Simulation summary

Formula, System, Method, Remark, Result
a-InGaZnO4 obtained at a quenching rate of 270 K ps⁻¹, "O atom (bonded to 1 In and 2 Ga at 1.86 to 2.07 Å), non-defective cell, melt-quench realization 8", DFT (r2SCAN), such values missed their lab check; a learned potential made the glass, ¹⁷O quadrupole coupling constant (C_Q) 5.62 MHz; asymmetry ηQ of the quadrupole coupling tensor 0.63
amorphous 1:2:1 indium-gallium-zinc oxide, "O atom (bonded to 3 Ga at 1.85 to 1.95 Å), non-defective cell, melt-quench realization 4", LAK on r²SCAN geometries, such values missed their lab check; a learned potential made the glass, ¹⁷O quadrupole coupling constant (C_Q) 5.66 MHz